Within r²SCAN, ZrTaNb6 (Amm2) is found to have a bulk modulus B of 162 GPa.
CdHfN2 (I41/amd) was studied in PET-OMat-S (machine-learned potential), where its bulk modulus B equals 171 GPa.
Cs2SnF6 (Fm-3m) was studied in LDA, where its bulk modulus B equals 23 GPa.
Within GGA-PBEsol, NbMo (Pm-3m) is found to have a bulk modulus B of 233 GPa.
Within r²SCAN, tetragonal InCuMg5 (#123) is found to have a bulk modulus B of 50 GPa.
trigonal Hg5CdSSe5 (#156) was studied in PET-MAD-S 1.6 (machine-learned potential), where its bulk modulus B equals 48 GPa.
tetragonal Pd3MnHf4 (#123) was studied in PET-OMat-S (machine-learned potential), where its bulk modulus B equals 146 GPa.
trigonal Ta2Li2SeS3 (#156) was studied in MACE-MPA-0 (machine-learned potential), where its bulk modulus B equals 67 GPa.
Within SevenNet-l3i5 (machine-learned potential), rhombohedral Ni3Pd2Co2 (#160) is found to have a bulk modulus B of 195 GPa.
Within BEEF-vdW, Pd3CuO (Pm-3m) is found to have a bulk modulus B of 119 GPa.
tetragonal OsMn7 (#139) was studied in SevenNet-0 (machine-learned potential), where its bulk modulus B equals 236 GPa.
rhombohedral ordered Al0.5In0.5S (#166) was studied in r²SCAN, where its bulk modulus B equals 63 GPa.
Within SevenNet-0 (machine-learned potential), monoclinic Pb2SnSr3Ba3Ge3 (#5) is found to have a bulk modulus B of 30 GPa.
tetragonal CoAu2Nb (#123) was studied in PET-OMat-S (machine-learned potential) (remark: doubtful: it relaxed to a cell whose proportions differ from the given one's by over 8%), where its bulk modulus B equals 164 GPa.
InAlPAs (P3m1) (on the lattice of InAlPSb) was studied in r²SCAN, where its bulk modulus B equals 40 GPa.
Within rev-vdW-DF2, trigonal SnHfZrSe6 (#156) is found to have a bulk modulus B of 33 GPa.